Calculated properties

formula	space group	theory	result
cubic Mg₂Hg₂OF₆	Fd3̄m, #227	r2SCAN meta-GGA	rate of change of the band gap with pressure 15.0 meV/GPa; calculated ∂Eg/∂(ln V) -1.64 eV; calculated slope of the minimum direct gap vs. ln(V/V0) -1.53 eV; bulk modulus 110 GPa
tetragonal Cu₂CoGeS₄	I4̄2m, #121	r2SCAN meta-GGA	rate of change of the band gap with pressure -16.3 meV/GPa; calculated ∂Eg/∂(ln V) 1.37 eV; calculated slope of the minimum direct gap vs. ln(V/V0) -0.11 eV; fractional change in magnetic moment per fractional change in volume 0.24; bulk modulus 83.8 GPa
orthorhombic PbSn₃Te₄	Cmmm, #65	r2SCAN+rVV10	rate of change of the band gap with pressure -69.7 meV/GPa; calculated ∂Eg/∂(ln V) 3.21 eV; calculated slope of the minimum direct gap vs. ln(V/V0) 3.19 eV; bulk modulus 46.0 GPa
triclinic MgTaF₆	P1̄, #2	r2SCAN meta-GGA	rate of change of the band gap with pressure 13.9 meV/GPa; calculated ∂Eg/∂(ln V) -0.17 eV; calculated slope of the minimum direct gap vs. ln(V/V0) -0.24 eV; fractional change in magnetic moment per fractional change in volume 0.02; bulk modulus 12.3 GPa
trigonal BiPdSbO₆	P312, #149	r2SCAN meta-GGA	rate of change of the band gap with pressure -20.9 meV/GPa; calculated ∂Eg/∂(ln V) 3.04 eV; bulk modulus 145 GPa
trigonal Ag₃Br₂Cl	P3m1, #156	r2SCAN+rVV10	rate of change of the band gap with pressure -41.2 meV/GPa; calculated ∂Eg/∂(ln V) 1.45 eV; calculated slope of the minimum direct gap vs. ln(V/V0) 1.45 eV; bulk modulus 35.2 GPa
monoclinic GdY₃(PO₄)₄	Cm, #8	r2SCAN meta-GGA	rate of change of the band gap with pressure 50.8 meV/GPa; calculated ∂Eg/∂(ln V) -7.29 eV; fractional change in magnetic moment per fractional change in volume 0.01; bulk modulus 144 GPa
monoclinic K₂GeSe₄	P2₁/c, #14	r2SCAN+rVV10	rate of change of the band gap with pressure -27.8 meV/GPa; calculated ∂Eg/∂(ln V) 0.51 eV; calculated slope of the minimum direct gap vs. ln(V/V0) 0.75 eV; bulk modulus 18.5 GPa
inverse spinel CuGa₂O₄	P4₁22, #91	r2SCAN meta-GGA	rate of change of the band gap with pressure -11.4 meV/GPa; calculated ∂Eg/∂(ln V) 2.18 eV; calculated slope of the minimum direct gap vs. ln(V/V0) 2.02 eV; fractional change in magnetic moment per fractional change in volume 0.09; bulk modulus 192 GPa
MgZn7O8	P3m1	r2SCAN meta-GGA	rate of change of the band gap with pressure 12.6 meV/GPa; calculated ∂Eg/∂(ln V) -1.85 eV; bulk modulus 147 GPa
MgInTiS4	Imma	r2SCAN meta-GGA	rate of change of the band gap with pressure -16.0 meV/GPa; calculated ∂Eg/∂(ln V) 1.22 eV; calculated slope of the minimum direct gap vs. ln(V/V0) 0.09 eV; fractional change in magnetic moment per fractional change in volume 0.51; bulk modulus 76.3 GPa
triclinic C₁₀H₁₄O₅	P1̄, #2	r2SCAN+rVV10	rate of change of the band gap with pressure -53.5 meV/GPa; calculated ∂Eg/∂(ln V) 0.66 eV; calculated slope of the minimum direct gap vs. ln(V/V0) 0.66 eV; bulk modulus 12.3 GPa
monoclinic C₁₂H₆CdF₂N₂O₄	C2/c, #15	r2SCAN+rVV10	rate of change of the band gap with pressure -49.0 meV/GPa; calculated ∂Eg/∂(ln V) 0.93 eV; calculated slope of the minimum direct gap vs. ln(V/V0) 0.57 eV; bulk modulus 19.0 GPa
RbVSe2	Fddd	r2SCAN+rVV10	rate of change of the band gap with pressure -29.0 meV/GPa; calculated ∂Eg/∂(ln V) 0.51 eV; calculated slope of the minimum direct gap vs. ln(V/V0) 0.40 eV; fractional change in magnetic moment per fractional change in volume 0.41; bulk modulus 17.7 GPa
triclinic CaAl₂SiO₆	P1, #1	r2SCAN meta-GGA	rate of change of the band gap with pressure 43.8 meV/GPa; calculated ∂Eg/∂(ln V) -6.22 eV; calculated slope of the minimum direct gap vs. ln(V/V0) -6.21 eV; bulk modulus 142 GPa
orthorhombic CaMn₂O₂(PO₄)₂	Fddd, #70	r2SCAN+U	rate of change of the band gap with pressure 15.2 meV/GPa; calculated ∂Eg/∂(ln V) -2.14 eV; calculated slope of the minimum direct gap vs. ln(V/V0) -2.43 eV; fractional change in magnetic moment per fractional change in volume 0.45; bulk modulus 140 GPa
rhombohedral NiZrF₆	R3̄, #148	r2SCAN+U	rate of change of the band gap with pressure -52.3 meV/GPa; calculated ∂Eg/∂(ln V) 0.47 eV; calculated slope of the minimum direct gap vs. ln(V/V0) 0.42 eV; fractional change in magnetic moment per fractional change in volume -0.01; bulk modulus 9.0 GPa
tetragonal Sr₃CaMn₂O₅S₂	I4̄m2, #119	r2SCAN meta-GGA	rate of change of the band gap with pressure 10.1 meV/GPa; calculated ∂Eg/∂(ln V) -0.93 eV; calculated slope of the minimum direct gap vs. ln(V/V0) -0.50 eV; fractional change in magnetic moment per fractional change in volume 0.21; bulk modulus 92.2 GPa
monoclinic (VO)₂(SeO₃)₂·5H₂O	C2/c, #15	r2SCAN+U+rVV10	rate of change of the band gap with pressure -30.7 meV/GPa; calculated ∂Eg/∂(ln V) 1.12 eV; calculated slope of the minimum direct gap vs. ln(V/V0) 0.87 eV; fractional change in magnetic moment per fractional change in volume 0.16; bulk modulus 36.6 GPa
Rb2Al2O(BO3)2	P21/c	r2SCAN meta-GGA	rate of change of the band gap with pressure 163 meV/GPa; calculated ∂Eg/∂(ln V) -5.94 eV; calculated slope of the minimum direct gap vs. ln(V/V0) -6.03 eV; bulk modulus 36.5 GPa
niahite (NH₄MnPO₄·H₂O)	-	r2SCAN+U+rVV10	rate of change of the band gap with pressure 44.2 meV/GPa; calculated ∂Eg/∂(ln V) -2.35 eV; calculated slope of the minimum direct gap vs. ln(V/V0) -2.48 eV; fractional change in magnetic moment per fractional change in volume 0.03; bulk modulus 53.1 GPa
Au2SiTe3	Cc	r2SCAN+rVV10	rate of change of the band gap with pressure -49.8 meV/GPa; calculated ∂Eg/∂(ln V) 1.46 eV; calculated slope of the minimum direct gap vs. ln(V/V0) 1.42 eV; bulk modulus 29.4 GPa
monoclinic Cs₂NaVF₆	C2/m, #12	r2SCAN+U	rate of change of the band gap with pressure 19.0 meV/GPa; calculated ∂Eg/∂(ln V) -0.74 eV; calculated slope of the minimum direct gap vs. ln(V/V0) -0.76 eV; fractional change in magnetic moment per fractional change in volume 0.01; bulk modulus 38.8 GPa
monoclinic CaLa₂FeO₆	C2/m, #12	r2SCAN+U	rate of change of the band gap with pressure -15.6 meV/GPa; calculated ∂Eg/∂(ln V) 2.01 eV; calculated slope of the minimum direct gap vs. ln(V/V0) 1.38 eV; fractional change in magnetic moment per fractional change in volume 0.22; bulk modulus 129 GPa